Computed values

Task: estimate the DFT (LDA) result for Ag2AlBO4 (space group I-4) (remark: doubtful: it includes the strain energy of another functional's geometry).
Answer: formation energy per atom -1.9 eV per atom

Task: estimate the r2SCAN-L result for orthorhombic Si5C7 (space group Pmm2).
Answer: density of states within about 0.4 eV of the Fermi energy 0.113 states/eV per atom

Task: estimate the CHGNet 0.3.0 (machine-learned potential) result for the trigonal Cu4NaS4(11-20) surface (space group P-3m1) (3.8-Å-thick slab).
Answer: E_surf 0.2 J m-2

Q: What does hybrid DFT (HSE06) give for a neutral Sb vacancy (next to 2 Ga and 2 In) in In4Ga2As3Sb3 (space group Pm) (24-atom cell)?
A: The density of states within about 0.4 eV of the Fermi energy is 0.159 states/eV per atom.

Q: What does PET-OMat-S (machine-learned potential) give for the monoclinic ordered PbS0.2Te0.8(010) surface (space group C2/m) (4.5-Å-thick slab)?
A: The E_surf is 0.2 J m-2.

Q: What does hybrid DFT (HSE06) give for the (11-20) surface of ZrNbRuC (space group P-6m2) (4.7 Å film)?
A: The calculated band gap Eg is 0.0 eV.

Task: estimate the DFT (r2SCAN) result for the (11-20) surface of NaCuBrI (space group P3m1) (4.3 Å film).
Answer: VBM depth below vacuum 4.9 eV

Q: What does PET-OMAD-S (machine-learned potential) give for antimony-site molybdenum (MoSb) in trigonal PtSbSe (space group P3m1) (1 out of 9)?
A: The substitution energy E_sub is 1.7 eV.

Q: What does r2SCAN+SOC give for a neutral Br vacancy (site 1 of 2) in Rb2WClBr5 (space group I4mm) (36-atom cell) (remark: doubtful: a missing or small moment may come from starting with too little spin, or none)?
A: The density of states within about 0.4 eV of the Fermi energy is 0.688 states/eV per atom.

Task: estimate the PET-OMAD-S (machine-learned potential) result for a neutral gallium-on-aluminum antisite defect (GaAl) (next to 7 Al and 5 Ga) in monoclinic Al7Ga5 (space group C2/m) (Al-rich environment, 36 atoms per supercell).
Answer: E_f 0.0 eV

Task: estimate the WC result for a (11-20) thin film of CuCo3 (t_film ≈ 7 Å, surface ∥ parent {110}_cubic, outermost Cu → Pt).
Answer: density of states within about 0.2 eV of the Fermi energy 1.032 states/eV per atom, spin polarization ratio near the Fermi energy -71.73 % and maximum spin magnetic moment on a single atom 1.873 μB

Task: estimate the HSE06+D3 result for a sheet of Sn3S3Se2Te (space group Cm) (2 layers).
Answer: cleavage energy Ecl 0.2 J m-2